Computed values

crystal  functional  remark  electron barrier [eV]  hole barrier [eV]
YH2 (111) (Fm-3m)/CdAs2 (100) (I4_122) Schottky contact  r2SCAN+rVV10 with HSE06 band edges  this method failed a lab check: a barrier's change between two metals on one substrate  0.00941  0.900
TaN (11-20) (P-62m)/KZnF3 (100) (Pm-3m) Schottky contact  r2SCAN+rVV10 with HSE06 band edges  this method failed a lab check: a barrier's change between two metals on one substrate  3.40  2.97